Computed values

formula, symmetry, case, theory, result
SrSnAs2, C2/c, -, HSE06 with spin-orbit coupling, calculated band gap E_g 1.15 eV
HfTiGe2AsTe, P4/nmm, -, r2SCAN+rVV10, formation enthalpy -0.70 eV/atom
ScNiRh2B(212), P4/mmm, ISPIN = 1, r2SCAN meta-GGA, vacuum work function 4.42 eV
Pt3Al(211), Pm-3m, -, r2SCAN meta-GGA, surface energy 2.02 J m-2
chalcopyrite-type CuPN2, -, -, DD-RSH-CAM with spin-orbit coupling, calculated excess of the smallest direct bandgap over the fundamental bandgap at the DD-RSH-CAM level 0.44 eV
ScGeO3, P-31m, -, HSE06 hybrid DFT, calculated minimum direct energy gap 5.16 eV; calculated electronic band gap E_g with SOC included 4.32 eV
ordered In1.5Ga0.5O3, Pmmn, -, r2SCAN meta-GGA, modulus of elasticity in shear 67 GPa; tensile modulus 179 GPa
InGaI3, P21/c, (100) surface, r2SCAN+rVV10, surface energy 0.18 J m-2
LaAgBi10Ta4O28, P1, -, r2SCAN meta-GGA, theoretical density 8.99 g cm⁻³; E_compound − E_competing phases 29 meV atom⁻¹; cohesive energy (E_coh) 5.18 eV/atom
LaTa10C9, P4mm, -, "a learned potential, on a structure that the potential relaxed and DFT didn't", "mean atomic volume of the structure optimised with a machine-learned potential and not with DFT 13.87 A^3/atom; MLIP formation energy (MLIP-relaxed structure, no DFT relaxation) -0.535 eV/atom; energy relative to competing phases from a machine-learning potential, on a geometry optimized with the potential but not with DFT 174 meV atom⁻¹"
Y3Ge2Si, Cmcm, -, r2SCAN meta-GGA, modulus of elasticity in shear 63 GPa; tensile modulus 153 GPa
CoScAlO4, P2/m, "neutral O vacancy, O-rich", r2SCAN+U, defect formation energy 5.35 eV